Q: What does ωB97X-D3(BJ) give for the protonolysis channel of the gas-phase VCl4 + (CH3)3CNH2 reaction leading to V((CH3)3CNH)Cl3 + HCl?
A: The first reactant's reacting V–Cl bond length is 2.12 Å, the BO_Mayer(V–Cl) of the reacting bond in reactant 1 is 1.20, the atomic charge of V in the first reactant from Hirshfeld population analysis is 0.34 e, the separation between the H and N atoms of the second reactant's reacting bond is 1.02 Å and the Mayer bond index for the H-N bond that reacts in the second reactant is 0.99.